DFT results

Compound  Symmetry  System  Theory  Remark  Result
Pt₂Si  I4/mmm, tetragonal  in shear on (011) along [100], other stresses relaxed  r2SCAN  -  E_strain at shear strain γ = 1.4% 1.0 meV atom⁻¹; E_strain at shear strain γ = 3.5% 6.5 meV atom⁻¹; E_strain at shear strain γ = 5.2% 14.5 meV atom⁻¹; E_strain at shear strain γ = 6.1% 19.7 meV atom⁻¹; E_strain at shear strain γ = 7% 25.8 meV atom⁻¹; E_strain at shear strain γ = 7.9% 32.7 meV atom⁻¹
PtAl₂  Fm3̄m, cubic  fluorite-type structure, in biaxial tension in (111), equal strains in the plane, free along its normal  r2SCAN  past the first instability in r2SCAN  strain energy at 8% biaxial strain 134.7 meV atom⁻¹; strain energy at 10% biaxial strain 206.7 meV atom⁻¹; strain energy at 12% biaxial strain 290.6 meV atom⁻¹; strain energy at 14% biaxial strain 384.4 meV atom⁻¹; strain energy at 16% biaxial strain 485.9 meV atom⁻¹; strain energy at 18% biaxial strain 592.6 meV atom⁻¹
TiAl  P4/mmm, tetragonal  L10 structure, in shear on (110) along [1-10], other stresses relaxed  r2SCAN  run without spin, though a magnetic state lies lower at the highest stress  E_strain at shear strain γ = 21% 94.2 meV atom⁻¹; E_strain at shear strain γ = 22.5% 106.9 meV atom⁻¹; E_strain at shear strain γ = 24.5% 123.1 meV atom⁻¹; E_strain at shear strain γ = 28% 148.7 meV atom⁻¹
CuI  F-43m  in shear on (111) along [11-2], other stresses relaxed  r2SCAN  -  E_strain at shear strain γ = 1.4% 0.2 meV atom⁻¹; E_strain at shear strain γ = 3.5% 1.2 meV atom⁻¹; E_strain at shear strain γ = 7% 4.5 meV atom⁻¹; E_strain at shear strain γ = 10.5% 9.9 meV atom⁻¹; E_strain at shear strain γ = 14% 16.9 meV atom⁻¹; E_strain at shear strain γ = 17.5% 25.5 meV atom⁻¹
AlN  P6₃mc, hexagonal  periodically ordered alloy containing 1 Sb_N per 8 N lattice sites, wurtzite structure, neutral Al8N7Sb cell of symmetry P3m1, in shear on (10-10) along [-12-10], other stresses relaxed  r2SCAN  -  E_strain at shear strain γ = 19.2% 98.9 meV atom⁻¹; E_strain at shear strain γ = 20.1% 105.1 meV atom⁻¹
HfSi₂  Cmcm, orthorhombic  C49 structure, axes c < a < b, in tension along [001], other stresses relaxed  r2SCAN  -  elastic strain energy per atom under a tensile strain of 1% 1.3 meV atom⁻¹; elastic strain energy per atom under a tensile strain of 2.5% 7.8 meV atom⁻¹; elastic strain energy per atom under a tensile strain of 5% 29.7 meV atom⁻¹; elastic strain energy per atom under a tensile strain of 7.5% 61.9 meV atom⁻¹; elastic strain energy per atom under a tensile strain of 10% 101.1 meV atom⁻¹
W  Im3̄m, cubic  periodically ordered alloy containing 1 Ir_W per 16 W lattice sites, neutral W15Ir cell of symmetry Pm-3m, in tension along [100], other stresses relaxed  r2SCAN  -  elastic strain energy per atom under a tensile strain of 15% 256.3 meV atom⁻¹
Ru  Fm3̄m, cubic  in shear on (110) along [1-10], other stresses relaxed  r2SCAN  past the first instability in r2SCAN  E_strain at shear strain γ = 29.8% 470.0 meV atom⁻¹; E_strain at shear strain γ = 31.5% 512.1 meV atom⁻¹
Cu  Fm3̄m, cubic  periodically ordered alloy containing 1 P_Cu per 16 Cu lattice sites, neutral Cu15P cell of symmetry Im-3m, in tension along [110], other stresses relaxed  r2SCAN  -  elastic strain energy per atom under a tensile strain of 10% 23.9 meV atom⁻¹
CoAl  Pm3̄m, cubic  in hydrostatic tension  r2SCAN  run without spin, though a magnetic state lies lower at the highest stress  elastic strain energy per atom at an average linear strain of 0.8% 3.6 meV atom⁻¹; elastic strain energy per atom at an average linear strain of 2% 23.1 meV atom⁻¹; elastic strain energy per atom at an average linear strain of 4% 87.8 meV atom⁻¹; elastic strain energy per atom at an average linear strain of 6% 186.4 meV atom⁻¹; elastic strain energy per atom at an average linear strain of 8% 312.5 meV atom⁻¹; elastic strain energy per atom at an average linear strain of 10% 459.9 meV atom⁻¹
CdTe  F4̄3m, cubic  in hydrostatic tension  r2SCAN  past the first instability in r2SCAN  elastic strain energy per atom at an average linear strain of 12% 380.3 meV atom⁻¹; elastic strain energy per atom at an average linear strain of 14% 485.3 meV atom⁻¹; elastic strain energy per atom at an average linear strain of 16% 594.8 meV atom⁻¹; elastic strain energy per atom at an average linear strain of 18% 706.9 meV atom⁻¹; elastic strain energy per atom at an average linear strain of 20% 820.2 meV atom⁻¹
MoSi2  P6222  C40 structure, in shear on (0001) along [-12-10], other stresses relaxed  r2SCAN  treated as a metal, though r2SCAN gives it a small gap  E_strain at shear strain γ = 1.4% 1.3 meV atom⁻¹; E_strain at shear strain γ = 3.5% 8.0 meV atom⁻¹; E_strain at shear strain γ = 7% 31.7 meV atom⁻¹; E_strain at shear strain γ = 10.5% 70.5 meV atom⁻¹; E_strain at shear strain γ = 14% 123.5 meV atom⁻¹; E_strain at shear strain γ = 17.5% 189.0 meV atom⁻¹
Mo₅Si₃  I4/mcm, tetragonal  W5Si3-type structure, in shear on (010) along [001], other stresses relaxed  r2SCAN  -  E_strain at shear strain γ = 21% 188.9 meV atom⁻¹; E_strain at shear strain γ = 24.5% 240.9 meV atom⁻¹; E_strain at shear strain γ = 28% 293.4 meV atom⁻¹; E_strain at shear strain γ = 31.5% 343.1 meV atom⁻¹
Mo₃Si  Pm3̄n, cubic  Cr3Si-type structure, in shear on (001) along [010], other stresses relaxed  r2SCAN  -  E_strain at shear strain γ = 21% 218.6 meV atom⁻¹; E_strain at shear strain γ = 24.5% 285.2 meV atom⁻¹; E_strain at shear strain γ = 28% 355.7 meV atom⁻¹
Re  P6₃/mmc, hexagonal  in shear on (0001) along [1-100], other stresses relaxed  r2SCAN  in r2SCAN the structure is unstable, or nearly so, even before it's strained  E_strain at shear strain γ = 1.4% 1.5 meV atom⁻¹; E_strain at shear strain γ = 3.5% 9.2 meV atom⁻¹; E_strain at shear strain γ = 5.2% 20.1 meV atom⁻¹; E_strain at shear strain γ = 6.1% 26.8 meV atom⁻¹; E_strain at shear strain γ = 7% 34.4 meV atom⁻¹; E_strain at shear strain γ = 7.9% 42.5 meV atom⁻¹
GaAs  F4̄3m, cubic  periodically ordered alloy containing 1 Te_As per 8 As lattice sites, neutral Ga8As7Te cell of symmetry F-43m, in tension along [111], other stresses relaxed  r2SCAN  -  elastic strain energy per atom under a tensile strain of 15% 126.9 meV atom⁻¹; elastic strain energy per atom under a tensile strain of 16.2% 145.1 meV atom⁻¹; elastic strain energy per atom under a tensile strain of 17.5% 162.8 meV atom⁻¹
V  Im3̄m, cubic  in tension along [111], other stresses relaxed  r2SCAN  -  elastic strain energy per atom under a tensile strain of 22.5% 154.8 meV atom⁻¹; elastic strain energy per atom under a tensile strain of 25% 198.4 meV atom⁻¹
CuAl₂  I4/mcm, tetragonal  C16 structure, in tension along [100], other stresses relaxed  r2SCAN  -  elastic strain energy per atom under a tensile strain of 9.4% 55.4 meV atom⁻¹; elastic strain energy per atom under a tensile strain of 10% 61.5 meV atom⁻¹; elastic strain energy per atom under a tensile strain of 11.2% 74.0 meV atom⁻¹; elastic strain energy per atom under a tensile strain of 11.9% 80.2 meV atom⁻¹; elastic strain energy per atom under a tensile strain of 12.5% 86.2 meV atom⁻¹
CuBe  Pm3̄m, cubic  in shear on (110) along [001], other stresses relaxed  r2SCAN  -  E_strain at shear strain γ = 1.4% 0.8 meV atom⁻¹; E_strain at shear strain γ = 3.5% 5.1 meV atom⁻¹; E_strain at shear strain γ = 7% 19.8 meV atom⁻¹; E_strain at shear strain γ = 10.5% 43.4 meV atom⁻¹
MoP  P-6m2  WC-type structure, in shear on (0001) along [2-1-10], other stresses relaxed  r2SCAN  -  E_strain at shear strain γ = 1.4% 1.5 meV atom⁻¹; E_strain at shear strain γ = 3.5% 9.6 meV atom⁻¹; E_strain at shear strain γ = 7% 37.9 meV atom⁻¹; E_strain at shear strain γ = 10.5% 83.2 meV atom⁻¹; E_strain at shear strain γ = 14% 143.0 meV atom⁻¹; E_strain at shear strain γ = 17.5% 214.4 meV atom⁻¹